Computed values

crystal & symmetry & theory & calculated band gap [eV] \\
\hline
Cu1 Pb7 Sn24 Te32 & Cm & HSEsol & 0.00 \\
Pt5S4 & P21/c & DFT (r2SCAN) & 0.00 \\
ZnGeAsP & I212121 & hybrid DFT (HSE06) & 1.68 \\
As3 Cs1 Hf2 O12 & R$\bar{3}$c & DD-r²SCANH with spin-orbit coupling & 8.38 \\